At the hybrid DFT (HSE06) level, S1 Se1 Zn2 (P4̄m2, No. 115) (periodic 1/1 multilayer) shows a calculated band-gap energy of 2.68 eV.

At the HSE06+D3 level, a sheet of Bi2 Po3 (bilayer, 180° twist, Po above subsurface Po) shows a calculated band-gap energy of 0.44 eV.

According to rVV10, Au1 Cu1 F2 S2 (P2/c, No. 13) (periodic 2/2 multilayer) has a calculated band-gap energy of 0.00 eV.

At the hybrid DFT (HSE06) level, Fe1 Mn1 Ni4 Si2 (P4/mmm, No. 123) shows a calculated band-gap energy of 0.00 eV.

At the hybrid DFT (HSE06) level, AuIn2Sn2Sb (P2/m) (1 + 1 superlattice) shows a calculated band-gap energy of 0.00 eV.

According to mBEEF, YLuBiO2 (Cmmm) (1 + 1 superlattice) has a calculated band-gap energy of 0.00 eV.

According to DFT-LDA, Cu3 Ni1 Pd2 Pt2 (P4mm, No. 99) (periodic 1/1 multilayer) has a calculated band-gap energy of 0.00 eV.

According to OFR2, MgCoNiIn (F-43m) has a calculated band-gap energy of 0.00 eV.

At the PBEsol+SOC level, Cr2 P1 (Fm3̄m, No. 225) shows a calculated band-gap energy of 0.00 eV.

According to DFT-LDA, MgAs2 (I4122) has a calculated band-gap energy of 0.70 eV.

At the hybrid DFT (HSE06) level, Bi2 Nb1 O8 Ta1 (P2, No. 3) (periodic 1/1 multilayer) shows a calculated band-gap energy of 3.48 eV.

According to hybrid DFT (HSE06), Au1 Cd1 Ti2 (P4mm, No. 99) (periodic 1/1 multilayer) has a calculated band-gap energy of 0.00 eV.

At the mTASK level, CsRbC2N2 (Pc) (2 + 2 superlattice) shows a calculated band-gap energy of 7.21 eV.

According to DFT (r2SCAN), Fe3 Pd1 Pt1 (I4mm, No. 107) has a calculated band-gap energy of 0.00 eV.

At the LDA (VWN) level, a sheet of Al1 Ga1 S1 Se1 (parallel-stacked bilayer, Se on top of S) shows a calculated band-gap energy of 1.49 eV.

According to DFT-LDA, Al3 Cu1 Pt1 (P2/m, No. 10) (periodic 1/1 multilayer) has a calculated band-gap energy of 0.00 eV.

According to hybrid DFT (HSE06), In3 Pt2 (P3̄m1, No. 164) has a calculated band-gap energy of 0.00 eV.

According to v2-sregTM, C1 Ni2 (P6₃/mmc, No. 194) has a calculated band-gap energy of 0.00 eV.

At the hybrid DFT (HSE06) level, C1 Cr2 (I4/mcm, No. 140) shows a calculated band-gap energy of 0.00 eV.

According to hybrid DFT (HSE06), Ge1 Si6 Sn1 (I4̄, No. 82) (periodic 3/3 multilayer) has a calculated band-gap energy of 0.99 eV.

At the DFT (PBEsol) level, Tl2Al2P2SbAs (Pmm2) (1 + 1 superlattice) shows a calculated band-gap energy of 0.00 eV.

According to OFR2, Ca1 Ir2 O6 Sr1 (Amm2, No. 38) (periodic 1/1 multilayer) has a calculated band-gap energy of 0.00 eV.

At the DFT-LDA level, Be1 Ca2 H2 Mg1 Sb2 (P3m1, No. 156) (periodic 1/1 multilayer) shows a calculated band-gap energy of 0.94 eV.

When Ta2Ni (I4/mcm) is measured, the band gap is 0 eV (C16, a metal, no gap). According to SCAN+rVV10, CuAl2-type Ta₂Ni (I4/mcm, No. 140) has a calculated band-gap energy of 0.00 eV.

At the BEEF-vdW level, Co4 Ir1 Pt1 Ti2 (P4/mmm, No. 123) (periodic 1/1 multilayer) shows a calculated band-gap energy of 0.00 eV.

According to vdW-DF3-opt2, Au1 Cu1 Ga2 La1 (I4̄m2, No. 119) has a calculated band-gap energy of 0.00 eV.

According to DFT (PBEsol), Rh6IrPt (P4/mmm) (1 + 1 superlattice) has a calculated band-gap energy of 0.00 eV.

At the DFT (PBEsol) level, Y3Ru2Zn (P4/mmm) shows a calculated band-gap energy of 0.00 eV.

According to HSE03+SOC, Au1 Cu2 Pd1 Sn2 (P4/nmm, No. 129) (periodic 2/2 multilayer) has a calculated band-gap energy of 0.00 eV.

At the PBEsol+SOC level, CeAgGe (P63mc) shows a calculated band-gap energy of 0.00 eV.

At the HISS level, Cl4 Li2 Mn1 (Cmmm, No. 65) shows a calculated band-gap energy of 5.73 eV.

At the hybrid DFT (HSE06) level, Fe1 Ir2 Mo1 (P4/mmm, No. 123) shows a calculated band-gap energy of 0.00 eV.